Computed values

At the DFT (r2SCAN) level, tetragonal TiRu₂Ta₃ (P4/mmm, No. 123) shows a K0 of 225 GPa.